Computed values

RPBE//rev-vdW-DF2 predicts that CHCHCHCHCHC adsorbed on Rh(111) (remark: the same calculation in rev-vdW-DF2 missed its lab check) has a formation energy (against CH4(g) and H2(g)) of 7.50 eV.